DFT results

formula; case; method; remark; ¹⁷O C_Q [MHz]
amorphous phase of In-Ga-Zn-O with 2:1:3 cation stoichiometry; "O atom (bonded to 1 Ga and 2 Zn; 2.83 Å from the defect) at an O vacancy holding two H (charge +2; as one H on metal and a hydroxyl; the missing O was bonded to 1 Ga and 3 Zn; nearest metals Zn at 1.9 Å, Zn at 2.0 Å, Zn at 2.3 Å, Ga at 3.1 Å and Zn at 3.4 Å)"; LAK on r2SCAN geometries; "such values missed their lab check; a learned potential made the glass"; 3.68